atomic nitrogen adsorbed as a layer on Co/Si-terminated CoSi₂(110), A = 1.21 nm²; rev-vdW-DF2 (remark: the surface itself rearranges; lies above a mixture of thinner and denser layers in rev-vdW-DF2; may be far too high, as forms that rebuild the surface were set aside); surface work function at 9.9 adsorbates/nm²: 5.50 eV; Bader net charge per adsorbed species (mean) at 9.9/nm²: -2.01 e; surface work function at 13.2 adsorbates/nm²: 5.60 eV; Bader net charge per adsorbed species (mean) at 13.2/nm²: -2.02 e
HfO₄Si (space group No. 141), phosphorus on the silicon site, charge -2, spin 1/2, about C1 symmetry, nucleus: O with 2 Hf at 1.93 to 2.01 Å, 2.62 Å from the atom with the most spin; r²SCAN on HSE06 geometries (remark: this charge is never the stable one); nuclear quadrupole coupling constant of ¹⁷O: 1.39 MHz; net spin within the atom's Voronoi cell: 0.032 electrons